Computed values

hydrogen interstitial (H_i) in a-In-Sn-Zn-O with In:Sn:Zn = 4:1:1 by r²SCAN (remark: a learned potential made the glass; not checked against measurements; some of its traps are shallow in r2SCAN, and may ionise in a larger cell) → s.d. over sites of ΔE(hydride → OH next to two trapped electrons) for q = -1 0.54 eV